Calculated properties

| Compound | Space group | System | Theory | Result |
|---|---|---|---|---|
| NbV2CrN4 | Cmmm, #65 | - | PET-OMat-S (machine-learned potential) | cell volume per atom 9 A^3/atom |
| Zr6WSb2 | P-62m, #189 | - | PBEsol | lowest q = 0 optical phonon frequency ν_opt (minus sign if imaginary) 79.58 cm^-1 |
| CaVNO2 | I4/mcm | on the lattice of CaTaNO2 | PBEsol | average DOS within approximately ±0.2 eV of the Fermi level 0.262 states/eV per atom |
| Ca2Co2Cu | Immm, #71 | - | rMS-RPBEl | average DOS within approximately ±0.2 eV of the Fermi level 0.781 states/eV per atom; spin polarization near the Fermi level -56.28 %; largest single-site spin moment (m_max) 1.272 μB |
| Ga2SeS | Cm, #8 | -2% [100] uniaxial strain | r2SCAN+D3(BJ) | computed minimum direct band gap 2.138 eV |
| Ru2NiAl | Fm-3m, #225 | (001) in-plane biaxial strain of -0.5% | PET-OMat-S (machine-learned potential) | total energy per atom referenced to zero strain 0.277 meV per atom; average of the two in-plane principal stresses (tension taken as positive) -0.692 GPa |
| CsVSe2 | C2/c | spins alternating (110) planes | PBEsol | magnetic moment 0.0 μB/atom |
| ZrRhAl | P-62m, #189 | - | HSE06 | lowest q = 0 optical phonon frequency ν_opt (minus sign if imaginary) 91.92 cm^-1 |
| RuCuAl3 | I4mm | - | r2SCAN | average DOS within approximately ±0.2 eV of the Fermi level 0.232 states/eV per atom |
| BeZnSe2 | Cm, #8 | -0.8% [010] uniaxial strain | HSE06 | computed minimum direct band gap 3.436 eV; total energy per atom referenced to zero strain 0.452 meV per atom; uniaxial normal stress (compression negative) -0.845 GPa |
| WMo3S4Te4 | P-6m2, #187 | [11-20]–[1-100] shear strain: +1.5% | r2SCAN+D3(BJ) | mean nearest-neighbour (NN) spacing 2.560 angstrom; minimum distance from Mo to its nearest neighbors 2.434 angstrom; longest Mo–neighbour distance in the first coordination sphere 2.694 angstrom |
| Hf2Sn3Se10 | C2/m, #12 | +1.5% equibiaxial strain in (001), other strain components zero | HSE06+D3(BJ) | computed energy gap 0.5 eV |